First-principles data

According to DFT-PBEsol, ZrSiSe4 in I41/amd has an electron effective mass m* of 0.23 m_0.
At the DFT (r2SCAN) level, Sc2VAsO8 in I-4 (+2% uniaxial strain along [001]) shows a calculated bandgap energy of 2.89 eV.